Formula	Space group	System	Functional	BEEF-vdW formation energy [eV atom⁻¹]	Formation energy uncertainty from the BEEF-vdW ensemble [eV atom⁻¹]	Spread in the energy relative to the mixture of competing phases [meV atom⁻¹]	Proportion of ensemble members predicting it to be more stable than the competing-phase mixture [%]
tetragonal zinc beryllium molybdenum nitride (ZnBe₂MoN₄)	I-4	compare: mixture	BEEF-vdW	-0.495	0.217	50	11